Computed values

According to r2SCAN+rVV10, neutral Fe(Mo) in CsFeMo2O8 [P-3] (supercell size: 36 atoms, reference: pure elements) (remark: not the ground state) has a defect formation energy of 5.47 eV.
According to HSE06, a neutral Ti-on-Hf antisite in HfTiN2 [P63/mmc] (32-atom cell, from the pure elements) (remark: doubtful: it includes the strain energy of another functional's geometry) has a defect formation energy of 0.20 eV.
At the r2SCAN+SOC level, neutral Zn(Au) (site 2 of 3) in Ba2Au4ZnGe3 [P-4m2] (supercell size: 30 atoms, reference: pure elements) (remark: doubtful: it includes the strain energy of another functional's geometry) shows a defect formation energy of 0.18 eV.
According to SevenNet-l3i5 (machine-learned potential), a neutral Pd vacancy in RhPd2Cu5 [I4/mmm] (32-atom cell, from the pure elements) has a defect formation energy of 1.29 eV.
At the PET-OMat-S (machine-learned potential) level, neutral v(Zn) (next to 4 Se) in BeZn2Se2Te [P3m1] (supercell size: 24 atoms, reference: pure elements) shows a defect formation energy of 2.99 eV.
At the MS-B86bl level, neutral P(Se) (6-fold site) in Zr5P2Se4 [C2/m] (supercell size: 33 atoms, reference: pure elements) (remark: doubtful: it includes the strain energy of another functional's geometry) shows a defect formation energy of -0.15 eV.
According to PBEsol, a neutral Te interstitial in AgMnInTe3 [P1] (36-atom cell, from the pure elements) has a defect formation energy of 1.25 eV.
According to r²SCAN, neutral v(Ba) in Ba2SrInO [P4/mmm] (supercell size: 40 atoms, reference: pure elements) has a defect formation energy of 1.55 eV.
At the r2SCAN+rVV10 level, neutral v(O) (site 2 of 4) in KSrNb2O6F [Immm] (supercell size: 44 atoms, reference: pure elements) shows a defect formation energy of 6.26 eV.
According to OFR2, a neutral Sn vacancy in Ag2SnSb [P21/m] (32-atom cell, from the pure elements) (remark: doubtful: it includes the strain energy of another functional's geometry) has a defect formation energy of 0.74 eV.
According to r²SCAN, neutral v(In) (next to 4 P) in ordered InP0.75As0.25 [P-4m2] (supercell size: 32 atoms, reference: pure elements) has a defect formation energy of 4.71 eV.
At the PBEsol level, a neutral Ti-on-Co antisite (site 4 of 4) in TiTa2NbCo8 [Pmm2] (24-atom cell, from the pure elements) shows a defect formation energy of -0.06 eV.